r2SCAN on r2SCAN+rVV10 geometries predicts that a surface Hf atom (bonded to 6 O and H, and to C of the adsorbate; 1.5 Å below the adsorbate-free surface's top heavy atom; one of 2 alike) beside intact adsorbed AlMe3 on ($\bar{1}$11)-oriented monoclinic HfO$_2$ after surface hydroxylation (2.3 × 10¹⁴ terminal and 2.3 × 10¹⁴ bridging OH groups/cm²) (areal coverage of 0.76 per square nanometer) has an atoms-in-molecules (AIM) charge on Hf in the ground state of 2.63 e, a Bader charge on core-ionised Hf, counting the hole's positive charge of 2.73 e and a peak-to-peak variation of the initial-state hafnium 4f7/2 shift among like atoms of 0.14 eV.